Within DFT-r2SCAN, a Cu–Y defect pair (Cu_{i}–Y_{Hf}) in baddeleyite-type hafnium dioxide (charge state 0) is found to have an atoms-in-molecules (AIM) charge of one hafnium atom 3.0 Å from the defect's center of 2.58 e, an atoms-in-molecules (AIM) charge of one oxygen atom 3.1 Å from the defect's center of -1.37 e, an atoms-in-molecules (AIM) charge of one oxygen atom 3.2 Å from the defect's center of -1.29 e, a Bader charge of one O atom 3.3 Å from the defect center (lower value of the 2 types at that distance) of -1.36 e, a net Bader charge of one oxygen atom located 3.3 Å from the center of the defect, for the higher-valued of 2 kinds of site there of -1.30 e and an average Bader charge of 2 O atoms 3.7 Å from the defect center of -1.37 e.